Simulation summary

According to r²SCAN+rVV10, NaPd2AlO6 (Cmcm) has a mass density of 4.76 g/cc, an energy above the convex hull of competing phases of -3 meV per atom and a cohesive energy per atom of 4.55 eV per atom. According to DFT (PBE), NiP (nickel monophosphide) (Cmc21) has a mass density of 5.94 g/cc, an energy above the convex hull of competing phases of 38 meV per atom, a cohesive energy per atom of 4.55 eV per atom and a density of states at the Fermi energy of 0.44 per eV per atom. At the r²SCAN+U level, BaMnO2 (I-42d) shows a mass density of 5.54 g/cc. At the r²SCAN+rVV10 level, thortveitite-type magnesium pyroarsenate (C2/m) shows a mass density of 4.00 g/cc, an energy above the convex hull of competing phases of 8 meV per atom and a cohesive energy per atom of 4.79 eV per atom. In the lab, Mg2As2O7 (C2/m) shows a density of 3.982 g/cm³ (thortveitite type, directly measured density). According to r2SCAN meta-GGA, K3Ba3Bi2Sb (Imm2) has a mass density of 4.09 g/cc and a cohesive energy per atom of 2.67 eV per atom. At the r²SCAN+U level, Sc2V3F15 (P2/m) shows a mass density of 2.78 g/cc and an energy above the convex hull of competing phases of 16 meV per atom. At the DFT (PBE) level, Pt2ZrIn (Fm-3m) shows a mass density of 13.42 g/cc, a cohesive energy per atom of 5.70 eV per atom and a density of states at the Fermi energy of 0.57 per eV per atom. At the r2SCAN meta-GGA level, Ta2VRe (Fm-3m) (no spin) shows a mass density of 15.66 g/cc, a cohesive energy per atom of 7.33 eV per atom and a density of states at the Fermi energy of 0.94 per eV per atom. According to r2SCAN meta-GGA, ThSn (Cmcm) (no spin) has a mass density of 9.60 g/cc, a cohesive energy per atom of 5.23 eV per atom and a density of states at the Fermi energy of 0.525 per eV per atom. According to DFT (PBE), CeScCSe (P63mc) has a mass density of 5.98 g/cc, an energy above the convex hull of competing phases of 109 meV per atom, a cohesive energy per atom of 5.78 eV per atom and a density of states at the Fermi energy of 0.63 per eV per atom. According to r²SCAN+rVV10, CsCo2As2 (I4/mmm) has a mass density of 6.34 g/cc, an energy above the convex hull of competing phases of -44 meV per atom, a cohesive energy per atom of 3.76 eV per atom and a density of states at the Fermi energy of 0.33 per eV per atom. According to r2SCAN meta-GGA, ThFe2Ge2 (I4/mmm) (no spin) has a mass density of 9.83 g/cc, a cohesive energy per atom of 4.90 eV per atom and a density of states at the Fermi energy of 0.67 per eV per atom.